Computed values

Task: estimate the r2SCAN meta-GGA result for NbNiB (space group P-62m).
Answer: cell length a 5.889 Å and unit-cell parameter c 3.294 Å

Q: What does r2SCAN meta-GGA give for MgTe2 (magnesium ditelluride) (space group No. 58)?
A: The cell length a is 5.807 Å, the b-axis lattice constant is 7.108 Å and the unit-cell parameter c is 4.440 Å.

Q: What does DFT (PBEsol) give for a (11-20)-oriented film of TaTiSi2 (thickness ≈ 7 Å, indexed as {110} in the underlying cubic cell)?
A: The cell length a is 6.178 Å, the b-axis lattice constant is 6.250 Å, the nearest-neighbor distance averaged over all atoms is 2.488 Å and the thickness d from the bottommost to the topmost atom is 5.902 Å.

Q: What does HSE06 hybrid DFT give for Li4ZnN2 (space group R-3m)?
A: The cell length a is 3.597 Å, the unit-cell parameter c is 19.12 Å, the calculated density is 2.817 g/cm3, the nearest-neighbor distance averaged over all atoms is 1.959 Å and the min. internuclear distance is 1.838 Å.

Task: estimate the r2SCAN meta-GGA result for vanadium on the silicon site in 3C-silicon carbide (space group No. 216) (V doping level: 12.5%).
Answer: cell length a 4.388 Å, ⟨dNN⟩ (dopant site, 4-fold coordination) 1.954 Å and relative change in volume per atom 2.198 %

Task: estimate the r2SCAN meta-GGA result for MgScZr (space group No. 107).
Answer: cell length a 3.263 Å, unit-cell parameter c 13.20 Å, calculated density 3.791 g/cm3, nearest-neighbor distance averaged over all atoms 3.149 Å and min. internuclear distance 3.122 Å

Q: What does r2SCAN meta-GGA give for sulfur on the oxygen site (S_O) (4-fold site) in Co4B6O13 (space group No. 217) (1 of 26 replaced) (remark: not the ground state)?
A: The cell length a is 7.551 Å, the ⟨dNN⟩ (dopant site, 4-fold coordination) is 2.209 Å and the relative change in volume per atom is 3.428 %.

Q: What does DFT (PBEsol) give for Na2Ba2UO2S4 (space group No. 2)?
A: The cell length a is 6.322 Å, the b-axis lattice constant is 6.692 Å and the unit-cell parameter c is 6.739 Å.